An In atom (neighbours O at 2.06, 2.08, 2.10, 2.16 and 2.18 Å; nearest metal Zn at 2.90 Å; 2.93 Å from the defect) at an O vacancy (charge +2; the missing O was bonded to 3 In; nearest metals In at 2.1 Å, In at 2.3 Å, In at 2.9 Å, Zn at 2.9 Å and Zn at 3.1 Å) in amorphous oxide of In and Zn in the atomic ratio 1:5 was studied in r²SCAN (remark: such values missed their lab check, which had only other elements; a learned potential made the glass; includes a lasting rearrangement of the glass), where its quadrupole coupling C_Q of ¹¹⁵In equals 315 MHz and its field-gradient asymmetry η equals 0.59.
Within CCSD(T)-corrected RPA+rSE//r2SCAN+rVV10, SiMe3Cl adsorbed on α-cristobalite SiO2(101) with 2.4 OSiMe3 and 2.4 OH per nm² (coverage 0.61 per nm², intact) (remark: not checked against measurements; one of several forms of this termination) is found to have an adsorption energy (negative if bound) of -0.38 eV.
An O atom (neighbours Zn at 1.79 Å (which has 3 O), In at 2.09 Å (5 O), In at 2.26 Å (5 O); 3.45 Å from the defect) at an O vacancy (charge +1; the missing O was bonded to 2 In and 1 Zn; nearest metals In at 2.0 Å, In at 2.5 Å, Zn at 2.7 Å, Ga at 3.3 Å and In at 3.6 Å) in low-density a-InGaZnO₄ (ρ = 4.75 g/cm³) was studied in r²SCAN (remark: not checked against measurements; a learned potential made the glass; this form is never the stable one in HSE06), where its isotropic ¹⁷O hyperfine coupling equals -45.4 MHz, its principal ¹⁷O hyperfine value (smallest in size) equals -28.3 MHz, its principal ¹⁷O hyperfine value (middle in size) equals -28.7 MHz and its principal ¹⁷O hyperfine value (largest in size) equals -79.0 MHz.
Nb2B3 (Cmcm) was studied in RPBE (remark: not checked against measurements), where its squared Drude plasma energy (along a) equals 29.4 eV², its squared Drude plasma energy (along b) equals 21.7 eV² and its squared Drude plasma energy (along c) equals 37.9 eV².
An In substitutional on Zn paired with a Zn vacancy in ZnO (charge +1, spin 1, about Cs symmetry, nucleus: Zn with 4 O at 1.94 to 2.00 Å, 2.0 Å from the atom with the most spin, mean of 2 alike, the lower in isotropic coupling's size of 2 such) was studied in PBEsol on HSE06 geometries, where its quadrupole coupling eQVzz/h of ⁶⁷Zn equals 11.6 MHz and its net spin on the atom (in its Voronoi cell) equals 0.016 electrons.
Within r²SCAN, the substitutional W-Cl pair (both on Cu sites) in Cu (Fm3̄m) (separated by 4.92 Å in a supercell with 108 lattice sites, nominal site-to-site distance 5.05 Å, 1 host atom adjacent to both) (remark: this method missed its lab check on indium's pairs in Cu and Ag) is found to have a binding energy (positive if they attract) of 0.072 eV.
A Cl atom (bonded to 3 Ru of the surface; one of 2 alike) of reacted Si2Cl6 (split into Cl4Si2 (on O and Ru) and 2 × Cl (on Ru)) on Ru(0001)-p(2×2)-O (θ = 1/4, hcp sites) (adsorbed at an areal density of 0.99/nm²) was studied in PBEsol ΔSCF on r2SCAN+rVV10 geometries (remark: not checked against measurements; other products may be lower), where its core-level Cl 2p3/2 binding-energy shift (relative to Cl bonded to Si in gaseous Si2Cl6, after adding the adsorbate-free surface's work function) equals -2.43 eV.
Within r2SCAN+rVV10, w-GaN:Er with Er at 50% of cation sites (zero external stress, single Ga₂₄Er₂₄N₄₈ SQS cell, concerted ferroelectric switching via layered hexagonal geometry) is found to have a mean travel of the anions relative to the cations of 1.008 Å and an effective charge of an anion over its travel of -3.10 e.
Within r²SCAN, ZrO₂ (polar orthorhombic, Pca2_1) co-doped with Gd on 12.5% and Ti on 6.25% of cation sites, with charge-compensating vacancies on 3.12% of the O sublattice (zero pressure, single Zr₂₆Gd₄Ti₂O₆₂ SQS realization, uniform (no nucleation or domain walls) switching via Pbcm with through-plane O displacement past the cations) (remark: the same calculation in r2SCAN+rVV10 missed its lab check; the polar phase is strongly distorted; real films switch at far lower fields) is found to have an intrinsic coercive field from the path's steepest slope (forward) of 14.7 MV/cm and an intrinsic coercive field from the path's steepest slope (backward) of 21.6 MV/cm.
Within LAK on r2SCAN geometries, a Zn atom (bonded to 4 O; to 5 O without the defect; 1.81 Å from the defect) at an O vacancy (charge 0; the missing O was bonded to 1 In, 1 Ga and 1 Zn; nearest metals Ga at 1.6 Å, Zn at 1.8 Å, In at 2.0 Å, Zn at 3.4 Å and Ga at 3.5 Å) in amorphous In-Ga-Zn oxide (In:Ga:Zn = 1:2:1) (remark: such values missed their lab check; a learned potential made the glass) is found to have a quadrupole coupling C_Q of ⁶⁷Zn of 6.6 MHz.
the gas-phase reaction [V(NCO)4]2 → 2 V(NCO)4 was studied in ωB97M(2)//PBE0-D3(BJ) (remark: not checked against measurements; a ground state's spin is unsure), where its dissociation enthalpy at 298 K equals 84.7 kJ/mol.
Zn adatom on free-standing 1L 1H-MoS₂ with a MoS6 nanopore (one Mo and all six S bonded to it absent) (as adsorbed) was studied in r2SCAN+rVV10, where its Bader charge of Zn equals -0.08 e, its Hirshfeld moment of Zn equals 0.00 μB, its net spin moment equals 0 μB and its shortest Zn-Mo distance equals 2.99 Å.
the gas-phase dissociation HNiPr2 → (CH3)2CHNHC(CH3)2 + H (parent molecule: diisopropylamine) was studied in r2SCAN-D4//ωB97X-D3(BJ) (remark: not checked against measurements), where its bond dissociation energy at 0 K equals 3.53 eV.
Within ωB97X-D3(BJ), gaseous FeCp(SiH3)(CO)2⁻ (doublet, anion of: dicarbonyl(cyclopentadienyl)(silyl)iron) is found to have a Hirshfeld spin population on the silyl ligand of -0.04, a lowest Hirshfeld spin population on one carbonyl ligand of -0.04 and a highest Hirshfeld spin population on one carbonyl ligand of 0.05.
Within LDA, antipolar Pbca-Hf₀.₅Zr₀.₅O₂ with 6.25% of the host cations replaced by titanium (lattice-matched to the polar phase's (001) plane under +2% biaxial strain, own minimum-energy orientation, cation disorder from a single Hf₁₅Zr₁₅Ti₂O₆₄ SQS) (remark: not checked against measurements) is found to have a theoretical band gap (counting any defect levels) of 3.0 eV.
Within B2GP-PLYP-D3(BJ)//ωB97X-D3(BJ), gaseous VCl3(SH) (name: trichloro(sulfanyl)vanadium) (remark: not checked against measurements) is found to have a vertical ionization energy of 8.24 eV, an adiabatic ionization energy of 8.24 eV, a vertical electron affinity of 2.79 eV, an adiabatic electron affinity of 3.30 eV and an anion vertical detachment energy of 3.65 eV.
the gas-phase ion-pair formation e⁻ + SiH2MeCl → SiH2Cl⁺ + CH3⁻ + e⁻ was studied in r2SCAN-D4//ωB97X-D3(BJ) (remark: not checked against measurements), where its thermochemical threshold energy at 0 K equals 11.74 eV.
the hydroxylated monoclinic HfO₂(1̄11) surface bearing 2.3 terminal OH/nm² and 2.3 bridging OH/nm², after 0.8 OH/nm² were substituted by F (A = 1.31 nm² per surface cell) was studied in r2SCAN+rVV10, where its shift of the vacuum level from the unmodified surface (against the potential deep in the slab) equals -0.04 eV.
An In atom (neighbours O at 2.11, 2.23, 2.23, 2.26, 2.29 and 2.33 Å; nearest metal Zn at 3.18 Å; 4.82 Å from the defect) at an O vacancy (charge +1; the missing O was bonded to 2 In and 2 Ga; nearest metals Ga at 1.9 Å, In at 2.0 Å, In at 2.6 Å, Ga at 2.7 Å and Zn at 3.0 Å) in amorphous multicomponent oxide with In, Ga and Zn cations in a mole ratio of 2:3:1 was studied in r²SCAN (remark: a learned potential made the glass; this form is never the stable one in HSE06), where its net s spin on the atom (in its PAW sphere) equals 0.001 electrons, its net p spin on the atom (in its PAW sphere) equals 0.000 electrons and its net d spin on the atom (in its PAW sphere) equals 0.000 electrons.
An ordered monolayer of the phosphonic acid C12H27O3P (R-PO(OH)2 → RPO3H* + H*, R = dodecyl, H* on a surface anion) on bare (0001)-oriented α-Al₂O₃ substrate was studied in rev-vdW-DF2 (remark: not checked against measurements; a small difference, which magnifies errors; at one density or more, protons moved, so the layer isn't quite the equation's product; at one density or more, includes a rearrangement of the surface), where its reaction energy per added molecule (on going from 2.56 to 3.41 per nm², negative if favourable) equals -2.8 eV and its reaction energy per added molecule (on going from 3.41 to 5.11 per nm², negative if favourable) equals -3.7 eV.
Within r2SCAN ΔSCF on r2SCAN+rVV10 geometries, an F atom (bonded to Si of the surface; the lower in binding energy of 2 such) of reacted F2 (split into 2 × F (on Si)) on non-crystalline Si₃N₄ functionalized with NH₂ at 4.3 groups/nm² and NH at 4.3 groups/nm² (adsorbed at an areal density of 0.86/nm²) (remark: its lab check passed, but had no case like this; one small patch, and a learned potential made the glass; the surface is metastable, as it has a lower form; other products may be lower) is found to have a core-level F 1s binding energy (from the vacuum level of the adsorbate-free surface, calibrated to one measured line) of 689.62 eV.
the water-solvated [Sn(SO₄)(H₂O)₃] complex (distorted seesaw, singlet, ligand bound by 1 sulfuryl O; ligand, in any protonation state: sulfate) was studied in ωB97M-V/SMD//B3LYP-D4 with no outer waters, where its Wiberg bond order from Sn to the ligand's sulfuryl O equals 0.48, its lowest Wiberg bond order from Sn to water equals 0.23 and its highest Wiberg bond order from Sn to water equals 0.36.
the reaction CH3CH(CH3)O* → CH3C(CH3)O* + H* on Mo(110) was studied in harmonic transition-state theory on RPBE//rev-vdW-DF2, where its log10 of the forward rate constant in s⁻¹ (200 °C) equals 4.2, its log10 of the forward rate constant in s⁻¹ (300 °C) equals 5.7, its log10 of the forward rate constant in s⁻¹ (400 °C) equals 6.8 and its log10 of the backward rate constant in s⁻¹ (300 °C, per site at unit coverages) equals 6.4.
Within transition-state theory with Eckart tunneling on ωB97M-V//ωB97X-D3(BJ), the gas-phase abstraction Si(CH3)3(N(CH3)2) + H → Si(CH2)(CH3)2(N(CH3)2) + H2 is found to have a log10 of the reaction probability per collision (100 °C, high-pressure limit) of -7.1, a log10 of the reaction probability per collision (200 °C, high-pressure limit) of -6.2, a log10 of the reaction probability per collision (300 °C, high-pressure limit) of -5.6 and a log10 of the reaction probability per collision (400 °C, high-pressure limit) of -5.1.
Within B3LYP-D4/C-PCM with no outer waters, the water-solvated [MoO₂(C₇H₅O₃)(OH)(H₂O)] complex (distorted octahedral, singlet, ligand bound by 1 carboxyl O and 1 phenolic O, protonated at carboxyl O; ligand, in any protonation state: salicylate) is found to have a O-H bond length of the most positive H of 0.977 Å, a zero-point energy of 403.7 kJ/mol and a coordination number of Mo of 6.
Within ωB97M-V/SMD//B3LYP-D4, the third transition state in the aqueous cleavage of the Sc-O bond of Sc(OH)2(H2O)-OSc(OH)2(H2O) (a cluster model of Sc2O3) by H2O2 (keeping its O-O bond) (3 further explicit waters, etchant at 1 mol/L, a path on which the metal first binds the new group; at this point: Sc-O breaks) is found to have a Sc-O Wiberg bond order (bond to the leaving group) of 0.08, an intrinsic atomic orbital charge on the central Sc of 1.38 e and an intrinsic atomic orbital charge on the leaving O of -0.87 e.
Within rev-vdW-DF2, the reaction Ir(acac)* + H* → Ir* + Hacac* on Ir(111) (Hacac: acetylacetone (enol), acac: acetylacetonate) (remark: this method missed its lab check; only an estimate, as no saddle converged) is found to have an activation barrier from the separately adsorbed reactants of 1.62 eV.
the gas-phase reaction Rh(thd)3 + NH3 → Rh(NH2)(thd)2 + Hthd (thd: 2,2,6,6-tetramethyl-3,5-heptanedionato) was studied in PBE0-D3(BJ) (remark: not checked against measurements), where its reaction enthalpy at 298 K equals 154.0 kJ/mol and its reaction entropy at 298 K and 1 bar equals 80 J/(mol K).
the gas-phase reaction AlH2(OiPr) → AlH3 + Me2CO was studied in transition-state theory on CCSD(T)//PBE0-D3(BJ) (remark: not checked against measurements; the saddle lies below the separated products), where its log10 of the high-pressure rate constant in s⁻¹ (200 °C) equals -3.1, its log10 of the high-pressure rate constant in s⁻¹ (300 °C) equals 0.5 and its log10 of the high-pressure rate constant in s⁻¹ (400 °C) equals 2.4.
Within r2SCAN-D4/SMD//B3LYP-D4 with no outer waters, the aqueous conversion of [WO2F(OH)2(H2O)]⁻ (distorted octahedral, singlet) to [WO2F(OH)2]⁻ (square pyramidal, singlet) (balanced by liquid water) (remark: not checked against measurements) is found to have a standard Gibbs energy change at 25 °C of -2.9 kJ/mol.
Within r2SCAN+rVV10//rev-vdW-DF2, the reaction 7 Al(CH3CH(CH2)CH3)3(g) + TiF4(g) → Al3Ti(s) + 4 Al(CH3CH(CH2)CH3)2F(g) + 13 CH3C(CH2)CH3(g) + 13/2 H2(g) (remark: this method missed its lab check, putting depositions too far uphill) is found to have an electronic reaction energy of 8.62 eV, a reaction free energy with each gas at 1 bar (200 °C) of -4.32 eV, a reaction free energy with each gas at 1 bar (300 °C) of -6.63 eV and a reaction free energy with each gas at 1 bar (400 °C) of -8.95 eV.
A P substitutional on N in InN (neutral charge state) was studied in HSE06, where its on-site force constant of P (softest direction) equals 14.8 eV/Å², its on-site force constant of P (intermediate direction) equals 15.1 eV/Å² and its on-site force constant of P (stiffest direction) equals 15.1 eV/Å².